DFT results

InSc2N3 (space group Cmc21), on the lattice of InGa2N3 by PBEsol (remark: doubtful) → orientationally averaged effective hole mass (harmonic average) 3.485 m0
PtNiO4 (space group C2/m), -2% biaxial strain in the (100) plane by PBE+D3(BJ) → atomic volume 11.0 Å^3/atom
Al2PAs (space group R3m) by GFN1-xTB (tight binding) → softest optical mode frequency at q = 0 (negative if unstable) 42.72 cm⁻¹
Pb2HfSnO6 (space group P4/mmm) by PBE → calculated smallest valence-to-conduction band gap at the same k-point 2.453 eV
LiAuO (space group Fddd), -2.25% uniaxial strain along [100] by optB88-vdW (remark: doubtful: it relaxed to a cell whose proportions differ from the given one's by over 8%) → total energy per atom referenced to zero strain 1.709 meV atom⁻¹, axial stress under uniaxial loading (tensile positive) -1.794 GPa
BiPO2Se2 (space group Cmmm) by optB88-vdW → calculated E_gap 0.00 eV
PbSnF4 (space group C2221), +2% biaxial strain in the (010) plane by HSE06@PBE → calculated E_gap 4.21 eV; vs experiment: unstrained PbSnF4 (fluorite, Fm-3m): band gap 3.5 eV (quenched to room temperature)
TiVGe2Si2 (space group F222) by PET-OMAD-S (machine-learned potential) → VRH shear modulus G 107.7 GPa, polycrystalline Young's modulus (Hill) 258.1 GPa, Poisson's ratio from the Hill-averaged bulk and shear moduli 0.198, polycrystalline longitudinal sound velocity 6.933 km/s, polycrystalline shear wave velocity 4.255 km/s, θ_D from elastic constants 580.6 K
HfZr3S8 (space group I-42m) by PBE → E_form -1.35 eV/atom
Co3InO6 (space group R3) by PBEsol → D_calc 6.899 g/cm3, average nearest-neighbor distance ⟨d_NN⟩ 1.895 Å, unit-cell edge length a 4.958 Å, cell parameter along the c axis 13.14 Å, mean Co-site bond distance (CN = 6) 1.920 Å
InCrBr3 (space group P21/c), -1.5% biaxial strain in the (001) plane by rev-vdW-DF2 → first-shell Cr bond distance (max.) 2.564 Å, (001) out-of-plane strain 1.841 %
FeCo2Ni4Au (space group Pmm2), on the lattice of FeCo2Ni4Cu by PBEsol → average nearest-neighbor distance ⟨d_NN⟩ 2.410 Å, mean Au-site bond distance (CN = 12) 2.508 Å
C3Si3N8 (space group R3) by PBE → calculated smallest valence-to-conduction band gap at the same k-point 2.008 eV
RuIr2NbO8 (space group Imm2), +1.5% shear strain between [100] and [010] by RPBE → calculated E_gap 0.00 eV
Ga5AlN6 (space group P3m1) by PBEsol → θ_D from elastic constants 647.6 K
Ga2SeS (space group P-6m2), P-6m2 order with 0% unlike pairs by PET-OMat-S+D3(BJ) (machine-learned potential) → energy relative to the P-6m2 ordering with 33% unlike pairs -0.268 meV atom⁻¹